HSE06 run on (10-10) cubic YPo surface (space group No. 225), d_slab = 7.6 Å finished: density of states within about 0.2 eV of the Fermi energy = 0.466 states/eV per atom
LDA run on TiVCrMn (space group F-43m), (110) surface, 6.2 Å film (remark: doubtful) finished: density of states within about 0.2 eV of the Fermi energy = 1.598 states/eV per atom, spin polarisation near the Fermi level = -0.41 %, maximum atom-resolved spin moment = 1.236 μB
optB88-vdW run on monoclinic Ti4TaRu (space group No. 12) finished: density of states within about 0.2 eV of the Fermi energy = 1.212 states/eV per atom
r²SCAN run on NbAu2 (space group Cmcm), (001) surface, 12.0 Å film finished: density of states within about 0.2 eV of the Fermi energy = 0.514 states/eV per atom
HSE06 run on TaPd2Zn, (110) film, about 8 Å thick, with Rh for the outermost Pd finished: density of states within about 0.2 eV of the Fermi energy = 0.492 states/eV per atom
HISS run on (110) orthorhombic MgScZr2 surface (space group No. 25), d_slab = 7.7 Å finished: density of states within about 0.2 eV of the Fermi energy = 1.066 states/eV per atom
PBEsol run on tetragonal RhNi2Zn3 (space group No. 123) finished: density of states within about 0.2 eV of the Fermi energy = 0.348 states/eV per atom, isotropic shear modulus μ (Hill approximation) = 65.56 GPa, Young's modulus (Voigt–Reuss–Hill average) = 175.5 GPa, single-crystal elastic constant C11 = 210.6 GPa, single-crystal elastic constant C12 = 177.2 GPa, single-crystal elastic constant C13 = 151.7 GPa
HISS run on (001) monoclinic ZrTa5Ru6 surface (space group No. 10), d_slab = 6.8 Å finished: density of states within about 0.2 eV of the Fermi energy = 0.451 states/eV per atom